Calculated properties

r2SCAN predicts that tetragonal SrTe2 in I4/mcm, #140 has a second-order elastic constant C33 of 54.33 GPa, a second-order elastic constant C44 of 20.04 GPa, a Poisson's ratio νH in the Hill approximation of 0.250, a longitudinal acoustic velocity (polycrystalline average) of 3.409 km s⁻¹, a shear sound speed (polycrystalline) of 1.969 km s⁻¹ and a Debye temperature ΘD from the average sound velocity of 198.4 K.

HSE06 predicts that rhombohedral IrPtNiSi3 in R3m, #160 has a second-order elastic constant C33 of 250.7 GPa, a second-order elastic constant C44 of 51.75 GPa, a Poisson's ratio νH in the Hill approximation of 0.401, a longitudinal acoustic velocity (polycrystalline average) of 4.441 km s⁻¹, a shear sound speed (polycrystalline) of 1.804 km s⁻¹ and a Debye temperature ΘD from the average sound velocity of 247.9 K.